DFT results

Formula	Theory	Longest C–O bond in the adsorbed species [angstrom]	Ti–N bond distance in the adsorbate [angstrom]
Ti(CH3CH(CH3)OH)(CH3CH(CH3)O)2(NH2) adsorbed on N/Ti-terminated TiN(100)	rev-vdW-DF2	1.48	2.04